Task: estimate the r²SCAN+rVV10 result for CaLa2SnO6 [P21/c].
Answer: modulus of rigidity 65 GPa and tensile modulus 171 GPa